With PBEsol, we obtain for SrSnO3 (I4/mcm) (on the lattice of SrRuO3) a nearest-neighbor distance averaged over all atoms of 2.083 Å and a mean Sn-site bond distance (CN = 6) of 1.990 Å.